Calculated properties

Zr$_{2}$CO [R$\bar{3}$m]; LDA (VWN); mean density of states in a window of roughly ±0.2 eV centred on E$_{F}$ 0.299 states/eV per atom; mean carrier speed at the Fermi energy 6.843 10⁵ m/s
Sn3N4 [I-43d]; GGA-PBE; calculated minimum direct band gap 0.237 eV [lab value: Sn3N4 (γ, spinel, Fd-3m): band gap 1.55 eV]
Heusler MnNi$_{2}$Ge [Fm$\bar{3}$m]; GGA-PBE; mean density of states in a window of roughly ±0.2 eV centred on E$_{F}$ 0.674 states/eV per atom; mean carrier speed at the Fermi energy 4.073 10⁵ m/s; spin polarization near the Fermi level -24.31 %; largest atomic spin magnetic moment 3.421 μB
Pb2STe [R-3m]; GGA-PBEsol; B$_{0}$ 52 GPa
BaSnZr$_{2}$O$_{6}$ [I$\bar{4}$2m]; HSE06@PBE; calculated minimum direct band gap 3.703 eV
Fe3Co [P4/mmm]; GGA-PBEsol; formation energy from the elements -0.02 eV per atom
MnFeAs [P4/nmm]; r²SCAN; mean density of states in a window of roughly ±0.4 eV centred on E$_{F}$ 0.771 states/eV per atom; largest atomic spin magnetic moment 3.470 μB [lab value: ordered moment 3.6 μB (tetragonal, for Mn, 290 K)]
tetragonal BaNi$_{2}$As$_{2}$ [I4/mmm], at 16 GPa; r²SCAN; density of states at the Fermi energy 0.496 states/eV per atom